We ran DFT-r2SCAN on Si (Fd-3m) doped with 0.781 at.% substitutional Cd (3.9×10²⁰ cm⁻³) (neutral dopants in a periodic supercell, undoped r2SCAN lattice parameters, without SOC) (remark: not checked against measurements; its carriers are neither clearly free nor bound) and found that its mag. moment/dopant is 1.66 μB, its local magnetization on Cd is 0.14 μB and its magnetic moment on the ligands of Cd is 0.29 μB.
When Ta on Pb's site in galena (PbS) (space group Fm-3m) (in the growth that favours it most, with chemical potentials relative to the elements of -1.4 eV for Ta and 0 eV for Pb) is calculated with r2SCAN+rVV10 with HSE06 band edges (remark: not checked against measurements), the defect formation energy of the +3 charge state for EF at the valence band edge is -0.58 eV and the formation energy ΔEf with the Fermi level at the center of the bandgap is 0.63 eV.
We ran DD-PBE0 on HSE06 geometries on Al(B)-N(B) in hexagonal BN (at the measured lattice, charge +1, spin 1/2, about C1 symmetry, nucleus: N with 1 N at 1.40 Å and 2 B at 1.47 to 1.52 Å, 1.4 Å from the atom with the most spin) and found that its isotropic ¹⁴N hfcc is 0.51 MHz, its ¹⁴N anisotropic hyperfine constant b (A∥ = a + 2b) is 5.55 MHz, its CQ(¹⁴N) is 5.69 MHz and its site spin magnetisation (Voronoi-cell integration) is 0.086 electrons.
We ran DFT-r2SCAN on interstitial O next to interstitial O in cubic Y2O3 (space group Ia-3) (charge -2, C1 symmetry, atom: the defect's O nearest to Y, with 4 Y and 6 O as neighbours) and found that its on-site force constant along the stiffest axis (all other atoms fixed) is 16.5 eV/Å², its self-force constant along the middle principal axis with the rest of the lattice frozen is 15.0 eV/Å² and its minimum principal value of the onsite force-constant tensor Φii (all other atoms clamped) is 11.9 eV/Å².
When the reaction Si-Si + NH3 → Si-NH2 + H-Si of one molecule with one Si-Si bond in amorphous hydrogenated silicon-rich nitride (SiN:H) with 13 atomic percent hydrogen (simulation cell Si52N56H16) (one 2.37-Å bond chosen because its product lies low, the Si under attack bonded to 3 N and 1 Si, the departing Si to 3 N and 1 Si at 98°, 98° and 117° to that bond) is calculated with r2SCAN+rVV10 (remark: this method missed its lab check on reaction energies; the glass is a bond-switching model), the Gibbs free energy of reaction at 25 °C with each gas at 1 bar is -1.96 eV, the Gibbs free energy of reaction at 400 °C with each gas at 1 bar is -1.33 eV and the Gibbs free energy of reaction at 900 °C with each gas at 1 bar is -0.54 eV.
We ran binary-encounter-Bethe (BEB) theory on G0W0 levels//ωB97X-D3(BJ) on gaseous BaF (name: barium monofluoride) (remark: not checked against measurements; too low, as an outer core shell is left out) and found that its 50 eV total electron ionisation (EI) cross-section is 6.94 Å², its 70 eV total electron ionisation (EI) cross-section is 6.49 Å², its 100 eV total electron ionisation (EI) cross-section is 5.83 Å², its 200 eV total electron ionisation (EI) cross-section is 4.31 Å², its 500 eV total electron ionisation (EI) cross-section is 2.47 Å² and its 1000 eV total electron ionisation (EI) cross-section is 1.49 Å².
When Os(Ti) in tetragonal TiSrO3 (space group I4/mcm) (charge +2, spin 1, about C1 symmetry, nucleus: Ti with 6 O at 1.88 to 2.01 Å, 3.94 Å from the atom with the most spin) is calculated with DD-PBE0 on HSE06 geometries (remark: some of the distortion may be the host's own), the site spin magnetisation (Voronoi-cell integration) is 0.009 electrons.
We ran HSE06 at r2SCAN's lattice on Ga on Hf's site next to N on O's site in HfZrO4 (space group Pc) (polar orthorhombic phase, Hf and Zr in alternate (001) planes, charge +1, at a 3-fold site of O, C1 symmetry, local vibrational mode: the only one, mainly a stretch of O-N) (remark: its lab check passed, but had no case like this) and found that its vibrational frequency in the harmonic approximation is 1074 1/cm.
When Si(In)-V(In) in CuAu-I ordered GaInAs2 (space group P-4m2) (In and Ga in alternate (001) planes (the real alloy is mostly random), charge -1, Cs symmetry, local vibrational mode: the highest of 3) is calculated with HSE06 at r2SCAN's lattice, the harmonic wavenumber for a supercell of 64 lattice sites with single-k-point sampling is 370 1/cm.
We ran DFT-HSE06 on N(O)-V(O) in zircon-type ZrSiO4 (charge +2, spin 1/2, about Cs symmetry, nucleus: O with 1 Si at 1.63 Å and 2 Zr at 2.15 to 2.21 Å, 2.97 Å from the atom with the most spin, mean of 2 alike) and found that its a_iso(¹⁷O) is -1.44 MHz, its uniaxial hyperfine constant b of the oxygen-17 nucleus (A∥ = a + 2b) is -1.17 MHz, its site spin magnetisation (Voronoi-cell integration) is 0.005 electrons and its net p-electron spin within the atom's projector augmented-wave sphere is 0.004 electrons.
When F(O)-H(i) in sapphire (Al2O3) (N↑ − N↓ equivalent to 1 μB at q = +1 and 0 μB at q = 0) is calculated with DFT-r2SCAN (remark: one charge is never the lowest (negative U); this method missed its lab check), the donor level (+1/0) above Ev is 3.24 eV and the donor level (+1/0) below Ec is 3.91 eV.
When the dissociation step *Al(CH3)3Cl → *Al(CH3)2Cl + *CH3 on the (111) facet of Ni is calculated with harmonic transition-state theory on RPBE//rev-vdW-DF2 (remark: a bond is so stretched that an adsorbate may be little more than its pieces; only an estimate, as no saddle converged), the log10 k_fwd (s⁻¹) at 200 °C is 11.6, the log10 k_fwd (s⁻¹) at 300 °C is 11.7 and the log10 k_fwd (s⁻¹) at 400 °C is 11.8.
When an H interstitial near the SiO2/GaN(1-100) interface (4.6 Å into the amorphous SiO2 from interface 1, bonded to 1 O at charge +1, bonded to 1 Si at charge -1, Fermi level at the VBM of GaN, against H2 molecules) is calculated with DFT-HSE06 (remark: one site in one model; not checked against measurements), the formation energy (q = 0) is 2.28 eV.
When I_Se-doped wurtzite CdSe (P63mc, 6.25% of Se sites, 1.1×10²¹ cm⁻³) (periodically arranged neutral impurities, cell dimensions from r2SCAN+rVV10 for the undoped crystal, no spin-orbit interaction) is calculated with LAK on r2SCAN geometries (remark: the same calculation in HSE06 missed its lab check), the Fermi energy measured from the top of the valence band is 2.860 eV, the shift of the absorption edge to higher energy is 1.472 eV, the electron Drude effective mass is 0.478 m_e and the unscreened Drude plasma energy is 1.78 eV.
When Rh(Si) in 4H-SiC (space group P63mc) (4H polytype, charge -2, spin 3/2, on the hexagonal site of Si, about C3v symmetry, nucleus: Rh with 4 C at 2.07 to 2.09 Å, part of the defect and with the most spin) is calculated with r2SCAN on HSE06 geometries, the site spin magnetisation (Voronoi-cell integration) is 1.347 electrons.
We ran harmonic transition-state theory on RPBE//rev-vdW-DF2 on the loss of one Cl atom from adsorbed Al(C2H5)2Cl to the Al/Rh-terminated RhAl(110) surface, leaving Al(C2H5)2* and Cl* and found that its log10 of the fraction of gas-phase collisions with the surface that lead to reaction at 300 °C is -2.1.